At the TPSS level, a neutral ruthenium-on-iridium antisite defect in RuIrO4 (No. 113) (24-atom cell, from the pure elements) (remark: doubtful: it includes the strain energy of another functional's geometry) shows a formation energy E_f of -0.79 eV.
At the GGA-PBE level, In2Ga2PSb2As (No. 1) shows a formation energy from the elements of -0.20 eV/atom.
According to SevenNet-0+D3(BJ) (machine-learned potential), In2AlN2As (No. 8) has an incompressibility of 85 GPa.
According to GGA-PBE, In4N3Sb (No. 25) has a crystal density of 6.600 g/cm^3, an average nearest-neighbour interatomic distance of 2.284 Å, an a of 3.569 Å, a unit-cell parameter b of 8.065 Å, a c lattice constant of 5.447 Å and an average bond length from N to its 4 closest atoms of 2.222 Å.
According to MACE-MPA-0 (machine-learned potential), CoCuSi4(11-20) surface (No. 166) (5.8 Å film) has a surface energy γ of 1.01 J/m².
According to GGA-PBEsol, Ge substituting for Si (4-fold site) in CoNiSi4 (R-3m) (1 in 16) has an electronic density of states near the Fermi level (within about 0.4 eV) of 0.199 states/eV per atom.
At the MACE-MPA-0 (machine-learned potential) level, the (010) surface of ScInN2 (C2/m) (8.1 Å film) shows a surface energy γ of 1.90 J/m².
According to revTPSS, SrCdF4(11-20) surface (No. 166) (7.9 Å film) has an electron affinity (EA) of 2.33 eV.
At the GGA-PBE level, nitrogen on the oxygen site (site 2 of 5) in ordered Cd0.4Zn0.6O (No. 8) (1 in 15) shows an a of 11.45 Å, a unit-cell parameter b of 3.363 Å, a c lattice constant of 8.412 Å, an average of the 4 shortest interatomic distances from the doping site of 2.104 Å and an atomic volume change ΔΩ/Ω0 of 0.052 %.
At the PET-OMAD-S (machine-learned potential) level, RhLiPb4 (I422) shows a volume of 22.5 Å³ per atom.
According to GGA-PBEsol, CaIn2Si2 (No. 99) (remark: doubtful) has an electronic density of states near the Fermi level (within about 0.4 eV) of 0.188 states/eV per atom.
According to GGA-PBEsol, CaZnHf2O4F4 (No. 8) (remark: doubtful: the cell and its end members may not have kept one structure) has a mixing enthalpy with respect to R3m CaHfO2F2 and R3m ZnHfO2F2 of -16.21 meV atom⁻¹.